Calculated properties

We ran HSE06 ΔSCF on r2SCAN+rVV10 geometries on a surface O atom (bonded to Hf, and to Ge of the adsorbate; 0.6 Å above the adsorbate-free surface's top heavy atom) beside reacted GeH4 (split into GeH3 (on O) and H (on Hf)) on bare m-HfO2(001) surface (coverage 0.95 × 10¹⁴ cm⁻²) (remark: its lab check passed, but had no case like this; the surface is metastable, as it has a lower form; other products may be lower) and found that its O 1s binding energy (referenced to the vacuum level of the adsorbate-free surface, calibrated to one measured line) is 536.16 eV and its O 1s CLS relative to the substrate component is 0.12 eV.